Simulation summary

- the aqueous cleavage of the Si-O bond of Si(OH)3-OSiH3 (a cluster model of SiO2) by HF with H3PO4, 3 further explicit waters, etchant at 1 mol/L, its parts already together, associative path: PBE0-D3(BJ)/SMD//B3LYP-D4 (remark: this method missed its lab check; the change with temperature is unreliable) base-10 logarithm of the per-bond Eyring rate in s⁻¹ at 80 °C and a pre-associated etchant concentration of 1 mol L⁻¹ 3.7, base-10 logarithm of the per-bond Eyring rate in s⁻¹ at 160 °C and a pre-associated etchant concentration of 1 mol L⁻¹ 3.3
- AlZr₂ (I4/mcm, tetragonal): r²SCAN + Boltzmann transport (remark: this method missed its lab check; the mean free path is too short for Boltzmann transport to be reliable) electron mean free path λ along a at 295 K, from the ρλ product and the phonon-limited resistivity 2.93 nm, electron mean free path λ along c at 295 K, from the ρλ product and the phonon-limited resistivity 3.04 nm, a-axis electron mean free path at 295 K (current-weighted average) 3.17 nm, c-axis electron mean free path at 295 K (current-weighted average) 3.48 nm
- In single atom on free-standing graphene with a V_C defect whose 3 nearest-neighbour atoms are substituted by N: RPBE on r²SCAN+rVV10 geometries (remark: not checked against measurements) through-plane migration barrier across the sheet from the landing site 5.22 eV
- pair of neutral Ru and I atoms in vacuum, state: lowest found, energy reference: free atoms: scalar-relativistic LDA (remark: not checked against measurements) two-body interaction energy at 0.35 Å separation 8813.0 eV, two-body interaction energy at 0.4 Å separation 6076.7 eV, two-body interaction energy at 0.45 Å separation 4387.0 eV, two-body interaction energy at 0.5 Å separation 3263.1 eV, two-body interaction energy at 0.6 Å separation 1859.3 eV, two-body interaction energy at 0.7 Å separation 1069.7 eV
- AlH(CH₃)₂Cl(ads) on IrAl(110) with Al/Ir termination: RPBE//rev-vdW-DF2 (remark: the same calculation in rev-vdW-DF2 missed its lab check; a bond is so stretched that an adsorbate may be little more than its pieces) E_f (vs. Al(s), CH₄(g), HCl(g), H₂(g)) -1.04 eV
- gas-phase dissociative electron attachment e⁻ + tBuCl → CH3CClCH3 + CH3⁻, parent molecule: tert-butyl chloride: ωB97M-V//ωB97X-D3(BJ) (remark: not checked against measurements) 0 K thermochemical limit for the reaction 3.64 eV
- hydroxylated anatase TiO₂(001) surface with 4.7 terminal OH per square nanometre, etch step *Ti + *OH + HCl(g) + H2O(g) → *Ti-Cl + H2O(g) + H2O(g) (HCl turning OH into H2O, with H2O as the proton's relay), cell area 1.28 nm²: rev-vdW-DF2//r²SCAN+rVV10 (remark: not checked against measurements; a barrierless path may exist; a higher saddle may lie on the way; the saddle covers only a later part of the step; the saddle covers only part of the step) transition-state energy relative to the adsorbed products 0.38 eV
- Al (Fm3̄m, cubic), brittle cleavage parallel to the (100) crystallographic plane, interlayer spacing 1.99 Å at the cleavage plane: r2SCAN meta-GGA tensile stress across the cleavage plane when rigidly opened by 0.15 Å 7.94 GPa, tensile stress across the cleavage plane when rigidly opened by 0.3 Å 12.9 GPa, tensile stress across the cleavage plane when rigidly opened by 0.45 Å 15.4 GPa, tensile stress across the cleavage plane when rigidly opened by 0.6 Å 16.0 GPa, tensile stress across the cleavage plane when rigidly opened by 0.8 Å 14.3 GPa, tensile stress across the cleavage plane when rigidly opened by 1.05 Å 11.1 GPa
- amorphous InGaZnO₄, O atom (of a hydroxyl; neighbours Ga at 1.88 Å (which has 4 O), Zn at 2.27 Å (5 O); H at 0.983 Å; 0.98 Å from the defect) at interstitial H (charge -1; as a hydroxyl; nearest metals Zn at 2.2 Å, Ga at 2.4 Å, Ga at 2.6 Å, In at 2.7 Å and Ga at 3.1 Å): r²SCAN ΔSCF (remark: a learned potential made the glass; the structure isn't a minimum in HSE06; metals trap two of the electrons, and in HSE06 such forms are almost never as stable as charge +1; includes a lasting rearrangement of the glass; without the cell's charged background, about 0.2 eV higher per unit of positive charge) O 1s core-level binding energy shift relative to the O average in the defect-free film 1.19 eV
- sublimation 2 Al(tmeda)H3(s) → Al2C12H38N4(g), chain polymer in P21/c, Z(primitive) = 4: rev-vdW-DF2 (remark: this method missed its lab check on differences between like compounds; this functional's sublimation energies depend on the pseudopotentials) electronic sublimation energy (no vibrational corrections) 181.7 kJ mol⁻¹, subl. enthalpy (298 K) 175.6 kJ mol⁻¹
- first saddle point on the reaction path for Si–N bond breaking by water with H₂SO₄ assistance in the water-solvated SiN_x model cluster Si(NH₂)₃-NH₂, 3 further explicit waters, etchant at 1 mol/L, its parts already together, associative path; at this point: Si-O forms: B3LYP-D4/C-PCM length of the Si–N bond to the leaving group 1.828 Å, modulus of the imaginary frequency ωi 59 cm⁻¹, Si···O distance for the bond being formed 2.867 Å, angle between the incoming and leaving groups at the reaction center 166 °
- gas-phase reaction ZnMe(iBu) → ZnHMe + Me2C=CH2: PBE0-D3(BJ) imaginary frequency of the transition state (absolute value) 726 cm⁻¹, internuclear distance of the partially broken C-H bond in the activated complex 1.676 Å, internuclear distance of the partially broken Zn-C bond in the activated complex 2.087 Å, internuclear distance of the partially formed Zn-H bond in the activated complex 1.664 Å
- clean Si0.5Ge0.5(001)-2×1, band of the rock of GeH3 bonded to Si (mixed with the motion of the slab's own bonds; 2 modes per cell) at the reacting site after the step GeH4(g) → GeH3* + H* (at the two atoms of one dimer (bare Si and bare Si)), 2.5 nm² cell: rev-vdW-DF2 (remark: the product may have lower forms) intensity-weighted harmonic frequency ΣI_iω_i/ΣI_i 447 cm⁻¹
- clean molybdenum (110) surface, MoCl5 adsorbed on a full inhibitor layer of diethyl disulfide (bound by Et2S2 → 2 C2H5S*; 2.6 per nm²), supercell area of 1.54 nm²: transition-state theory on optB88-vdW//r²SCAN+rVV10 (remark: not checked against measurements; the adsorbed precursor is ionized, so this holds only at about one per cell; with estimated vibrations) Arrhenius activation energy of molecular desorption at 400 °C 2.11 eV, log10 k_des (k_des in s⁻¹) for desorption of the intact molecule at 250 °C -3.5, log10 k_des (k_des in s⁻¹) for desorption of the intact molecule at 400 °C 1.0, log10 k_des (k_des in s⁻¹) for desorption of the intact molecule at 550 °C 3.9
- the gas-phase dissociative ionization e⁻ + InCl2I → InCl2 + I⁺ + 2 e⁻: r²SCAN-D4//ωB97X-D3(BJ) (remark: not checked against measurements) 0 K thermochemical limit for the reaction 12.94 eV
- amorphous HfO₂ film surface with an areal OH density of 6.7/nm², reaction [C2H5S]* + Hf(NMe2)4 → NMe2* + [C2H5S]Hf(NMe2)3 (Hf(NMe2)4 = tetrakis(dimethylamido)hafnium) at a full inhibitor layer of ethanethiol (bound by EtSH + OH* → C2H5S* + H2O; 3.3 per nm²), surface cell area 1.19 nm², p = 10 Pa: transition-state theory on optB88-vdW//r²SCAN+rVV10 (remark: not checked against measurements; from a constrained structure, not a true saddle; one patch of a glass that a learned potential made; the products lie above the transition state; with estimated vibrations) Arrhenius activation energy Ea with the adsorbed state as initial state, T = 250 °C 0.71 eV, decadic logarithm of the rate coefficient in s⁻¹ for reaction out of the adsorbed state at 250 °C 6.3, log10 of the reaction probability at 250 °C -10.6
- HMe-amd adsorbed on Si-terminated CoSi2(111), HMe-amd: N,N'-dimethylacetamidine: rev-vdW-DF2 (remark: this method missed its lab check on binding energies) adsorption free energy in the harmonic approximation at 200 °C and 10 Pa -0.13 eV, adsorption free energy in the harmonic approximation at 300 °C and 10 Pa 0.15 eV, adsorption free energy in the harmonic approximation at 400 °C and 10 Pa 0.42 eV
- GaMe3 adsorbed on bare bixbyite Y2O3(111), undissociated, 0.52 molecules/nm²: r²SCAN+rVV10 Q_Bader(adsorbate), net -0.13 e, E_vac(after adsorption) − E_vac(before adsorption) 0.15 eV
- C40 NbSi₂ (P6₂22, hexagonal), crystal structure from r2SCAN: r²SCAN + Boltzmann transport with a constant mean free path (remark: this method missed its lab check; the mean Hall coefficient's sign depends on the scattering that is assumed) ordinary RH at 295 K (H ∥ a, low-field limit, negative if electron-like) 1.18 ×10⁻¹⁰ m³/C, ordinary Hall coefficient R0 in the low-field limit (T = 295 K, H ∥ c, negative for electrons) 4.77 ×10⁻¹⁰ m³/C, orientationally averaged weak-field ordinary Hall coefficient at 295 K 2.37 ×10⁻¹⁰ m³/C
- MeSH adsorbed on bare W(110), undissociated, 0.88 molecules/nm²: vdW-DF2 (remark: at best metastable, as a reacted form is lower in r2SCAN+rVV10) d_min(S_ads-W_surf) 2.54 Å
- polar orthorhombic (Pca21) ZrO2 with Y on 3.12% of the cation sites and Ta on 3.12% of the cation sites, stress-free, one quasi-random Zr30YTaO64 cell, uniform polarization reversal through the tetragonal structure: HSE06 on r²SCAN+rVV10 geometries calculated band gap Eg (at the transition state) 5.5 eV
- non-crystalline In–Ga–Zn oxide with [In]:[Ga]:[Zn] = 2:1:1, O atom (neighbours Ga at 1.94 Å (which has 5 O), Zn at 2.04 Å (4 O), Zn at 2.13 Å (4 O), In at 2.16 Å (4 O); 2.65 Å from the defect) at an O vacancy (charge 0; the missing O was bonded to 3 In and 1 Zn; nearest metals In at 1.8 Å, In at 2.0 Å, Zn at 2.1 Å, In at 2.6 Å and Ga at 3.3 Å): HSE06 on r²SCAN geometries (remark: such values missed their lab check; a learned potential made the glass) ¹⁷O quadrupolar coupling constant C_Q 2.50 MHz, asymmetry parameter of the nuclear quadrupole interaction 0.36
- a-ZrO₂, reaction Zr-O + NH3 → Zr-NH2 + H-O of one molecule with one Zr-O bond, at one 2.18 Å bond picked for a low product, with the attacked Zr bonded to 6 O, and the leaving O to 4 Zr at angles of 100°, 103° and 106° to the bond: rev-vdW-DF2 on r²SCAN+rVV10 geometries (remark: the same calculation in r2SCAN+rVV10 missed its lab check on reaction energies; a learned potential made the glass; other bonds change too; the search is unsure in glasses with a metal; the attacked bond doesn't fully break) energy change on reaction, starting from the free gas and the gas-free glass (negative when favoured) -0.06 eV
- gaseous ZnH(OSiMe3), name: hydrido(trimethylsiloxo)zinc: r²SCAN-D4//ωB97X-D3(BJ) (remark: not checked against measurements) vertical ionisation energy (VIE) 9.25 eV, first adiabatic ionization energy 8.63 eV, EA_ad 0.13 eV, vertical detachment energy of the anion 1.42 eV
- Mg at the Σ5 (210)[001] symmetric tilt grain boundary in fcc Rh, replacing Rh, 6.19 solute atoms per nm²: PBEsol + Landauer transport (remark: the same calculation in r2SCAN missed its lab check on pure metals' clean boundaries; may not be converged) RA_doped − RA_clean 0.273 fΩ m², specific resistance (resistance × area) 0.591 fΩ m², mean electron reflection probability 58.0 %, Landauer conductance per unit area 0.9825 ×10¹⁵ S/m²
- gaseous Mo(OMe)3, name: trimethoxomolybdenum: ωB97M-V without VV10//ωB97X-D3(BJ) dipole moment μ 2.68 D
- Sr-substituted polar orthorhombic ZrO₂ with Sr on 3.12% of cation sites and 1.56% of the O sites vacant to compensate it, in-plane lattice fixed to the polar phase's (001) plane at -1% biaxial strain, most stable orientation of this phase, one Zr₃₁SrO₆₃ special quasirandom structure: r²SCAN+rVV10 cell volume normalised by the number of cation sites 33.70 Å^3, mean in-plane stress (tensile positive) -4.5 GPa
- AlHMe2 adsorbed on Si(100)-(2×1), with one OH and one H on each dimer, and every OH on the same side of the row, undissociated, 0.85 molecules/nm²: r²SCAN+rVV10 Q_Bader(adsorbate), net 0.06 e, E_vac(after adsorption) − E_vac(before adsorption) 0.55 eV
- gaseous MoOClBr⁻, doublet, anion of: bromochlorooxomolybdenum: ωB97M-V//ωB97X-D3(BJ) E_elec(S = 3/2) − E_elec(S = 1/2) 0.29 eV
- gas-phase ion-pair formation e⁻ + Hf(iPr)Cl3 → Hf(iPr)Cl2⁺ (rearranged) + Cl⁻ + e⁻: r²SCAN-D4//ωB97X-D3(BJ) (remark: not checked against measurements) 0 K thermochemical limit for the reaction 8.44 eV
- aqueous cleavage of the Si-N bond of Si(OH)3-NHSiH3 (a cluster model of silicon nitride) by HO2⁻ (keeping its O-O bond), explicit solvation by 3 further H2O, 1 mol dm⁻³ etchant, by an associative mechanism: PBE0-D3(BJ)/SMD//B3LYP-D4 (remark: this method missed its lab check; ωB97M-V's Si-N barriers are far below those from measured etch rates) Gibbs free energy of activation ΔG‡ at 25 °C for the greatest climb from the reactants or any previously reached minimum 52.5 kJ mol⁻¹, log10 of the reaction rate per bond in 1/s from the Eyring equation at 25 °C with 1 M etchant 3.6
- third transition state in the aqueous cleavage of the Ge-O bond of Ge(OH)3-OSiH3 (a cluster model of SiGe's oxide) by water, 3 further explicit waters, in pure water, associative path; at this point: H transfer: ωB97M-V/SMD//B3LYP-D4 Ge-O Wiberg bond order (bond to the leaving group) 0.42, IAO charge on the central Ge atom 1.73 e, net atomic charge of the leaving O from IAO population analysis -0.89 e